| Compound | Case | Functional | Remark | Result |
|---|---|---|---|---|
| (2×1) Si(001) with H termination everywhere else | band of the Ge-Si stretch of SiH3 bonded to Ge (mixed with the motion of the slab's own bonds; one mode per cell) at the reacting site after the step SiH3CH3(g) → SiH3* + CH3* (at the two atoms of one dimer (bare Si and bare Ge)), 2.4 nm² surface cell | r2SCAN+rVV10 | not checked against measurements; the product may have lower forms; less sure, as it couples to atoms that were held | out-of-plane IR intensity per cell 0.0 km/mol |
| β-Si3N4(10-10) with 4.5 NH2 and 4.5 NH per nm² | band of the Si-N stretch of NH bonded to Hf and Si (mixed with the Si-N stretch of NH2 bonded to Si; one mode per cell) at the reacting site after the step N-H* + HfCl4 → N-HfCl3* + HCl, 1.3 nm² cell | DFT (PBEsol) | not checked against measurements; the product may have lower forms; rough, from few k-points | infrared intensity per cell, sum of the two in-plane polarizations 37 km/mol |
| clean Rh(111) surface | band of the antisymmetric deformation of CH3 bonded to N (the higher in wavenumber of 2 such; 2 modes per cell) at the reacting site before the step NMe2* + H* → HNMe2 (earlier: HNMe2 dissociates at a bond to H), 1.0 nm² surface cell | DFT (PBEsol) | not checked against measurements | out-of-plane IR intensity per cell 2.5 km/mol |
| hydroxylated monoclinic HfO2(-111) slab carrying 2.3 bridging and 2.3 terminal OH groups per square nanometer | band of the bend of OH bonded to Hf (one mode per cell) at the reacting site before the step O-H* + TiCl4 → O-TiCl3* + HCl, 1.3 nm² surface cell | rev-vdW-DF2 | not checked against measurements | out-of-plane IR intensity per cell 20 km/mol |
| hydroxylated α-cristobalite SiO2(101) (single silanols, 4.9 OH/nm²) | band of the bend of OH bonded to Si (mixed with the Si-O stretch of OH bonded to Si; motion of the slab's own bonds; one mode per cell) at the reacting site before the step O-H* + InMe3 → O-InMe2* + CH4, 1.6 nm² surface cell | DFT (PBEsol) | not checked against measurements; rough, from few k-points | infrared intensity per cell, sum of the two in-plane polarizations 110 km/mol |
| clean Ru(0001) surface | band of the skeletal bend at Si bonded to three F and two Ru (mixed with the Ru-F stretch of F bonded to Ru and Si; the lower in wavenumber of 2 such; one mode per cell) at the reacting site before the step F* + SiF3* → SiF4 (earlier: SiF4 dissociates at its bond to F), 1.0 nm² surface cell | DFT (PBEsol) | not checked against measurements | out-of-plane IR intensity per cell 0.0 km/mol |
| clean germanium (100) surface with p(2×2) dimer buckling | band of the skeletal bend at N bonded to two C, Ge and Hf (mixed with the skeletal bend at Ge bonded to three Ge and N; skeletal bend at CH2 bonded to C and N; the 3rd highest in wavenumber of 3 such; one mode per cell) at the reacting site after the step Hf(NEtMe)4 → Hf(NEtMe)3* + NEtMe*, 1.3 nm² surface cell | DFT (PBEsol) | not checked against measurements; another conformer than in r2SCAN+rVV10; the product may have lower forms; rough, from few k-points | infrared intensity per cell, sum of the two in-plane polarizations 28 km/mol |
| InGaZnO4 (amorphous, surface OH: 6.9 nm⁻²) | band of the O-H stretch of hydrogen-bonded OH bonded to Ga and In (one mode per cell) at the reacting site after the step O-GaMe2* + H2O → O-GaMe(OH)* + CH4 (earlier: GaMe3 binds at O-H and loses Me as CH4), 1.2 nm² surface cell | rev-vdW-DF2 | not checked against measurements; one small patch, and a learned potential made the glass; the product may have lower forms | out-of-plane IR intensity per cell 3.5 km/mol |
| Si0.5Ge0.5(100) with each dimer bearing OH at its Si end and H at its Ge end, on alternating sides from dimer to dimer along the row | band of the Si-O stretch of OH bonded to Si (mixed with the bend of OH bonded to Si; motion of the slab's own bonds; the higher in wavenumber of 2 such; 2 modes per cell) at the reacting site before the step O-H* + SiMe3(NMe2) → O-SiMe3* + HNMe2, 1.2 nm² surface cell | DFT (PBEsol) | not checked against measurements; one random arrangement of the alloy; rough, from few k-points | infrared intensity per cell, sum of the two in-plane polarizations 160 km/mol |
| NH2/H-terminated AlN(10-10) (one NH2 on each surface Al, one H on each surface N) | band of the Mo-O stretch of O bonded to Mo (mixed with the twist of NH2 bonded to Al and Mo; bend of NH bonded to three Al; the lower in wavenumber of 2 such; one mode per cell) at the reacting site after the step N-H* + MoO2Cl2 → N-MoO2Cl* + HCl, 0.9 nm² surface cell | r2SCAN+rVV10 | not checked against measurements; the product may have lower forms | out-of-plane IR intensity per cell 30 km/mol |
| clean Mo(110) surface | band of the Mo-C stretch of CH3 bonded to In and Mo (one mode per cell) at the reacting site after the step InMe3 → InMe2* + Me*, 1.1 nm² surface cell | rev-vdW-DF2 | not checked against measurements; the product may have lower forms | out-of-plane IR intensity per cell 4.6 km/mol |
| hydroxylated α-Al2O3(0001), with 15.3 bridging OH per nm² | band of the symmetric Si-C stretch of CH3 bonded to Si (one mode per cell) at the reacting site after the step O-H* + SiMe3Cl → O-SiMe3* + HCl, 1.4 nm² cell | r2SCAN+rVV10 | not checked against measurements; the product may have lower forms; less sure, as it couples to atoms that were held | out-of-plane IR intensity per cell 28 km/mol |
| hydroxylated hexagonal La2O3(0001) with 10.0 × 10¹⁴ OH per cm² | band of the bend of OH bonded to three La (the lower in wavenumber of 2 such; 5 modes per cell) at the reacting site after the step O-H* + MoO2Cl2 → O-MoO2Cl* + HCl, 1.2 nm² surface cell | r2SCAN+rVV10 | not checked against measurements; one of several forms of this termination; the product may have lower forms | out-of-plane IR intensity per cell 8.9 km/mol |
| clean W(110) surface | band of the antisymmetric W-C stretch of C bonded to O, Ru and three W (one mode per cell) at the reacting site after the step Ru(dmbd)(CO)3 → Ru(dmbd)(CO)2* + CO* (dmbd = 2,3-dimethylbutadiene), 1.1 nm² surface cell | DFT (PBEsol) | not checked against measurements; the product may have lower forms | out-of-plane IR intensity per cell 0.0 km/mol |
| bare TiO2(101) (anatase) | band of the Mo-O stretch of O bonded to Mo (one mode per cell) at the reacting site after the step MoO2Cl* → MoO2* + Cl* (earlier: MoO2Cl2 dissociates at its bond to Cl), 1.2 nm² surface cell | DFT (PBEsol) | not checked against measurements; the product may have lower forms | out-of-plane IR intensity per cell 68 km/mol |
| p(2×2)-O on Ir(111) at a quarter monolayer in fcc hollows | band of the antisymmetric Ru-C stretch of CH bonded to two C and Ru (mixed with the symmetric Ir-C stretch of CH bonded to two C and Ir; skeletal bend at CH bonded to two C and Ru; 2 modes per cell) at the reacting site after the step RuCp2 → Ru(C5H5)* + C5H5*, 1.0 nm² surface cell | DFT (PBEsol) | not checked against measurements; the product may have lower forms | out-of-plane IR intensity per cell 1.1 km/mol |
| hydroxylated m-ZrO2(001) surface at a bridging OH coverage of 7.5 nm⁻² | band of the bend of OH bonded to two Zr (the highest in wavenumber of 4 such; 4 modes per cell), 1.1 nm² surface cell | r2SCAN+rVV10 | not checked against measurements | out-of-plane IR intensity per cell 7.9 km/mol |
| OH/H-terminated GaN(10-10) (one OH on each surface Ga, one H on each surface N) | band of the Ga-O stretch of OH bonded to Ga (mixed with the antisymmetric Ga-N stretch of NH bonded to three Ga; 6 modes per cell), 1.0 nm² surface cell | rev-vdW-DF2 | not checked against measurements | out-of-plane IR intensity per cell 110 km/mol |